First-principles data

Compound	Symmetry	Functional	Theoretical electronic band gap [eV]
Na5Cl3I2	C2/m	PBE	3.47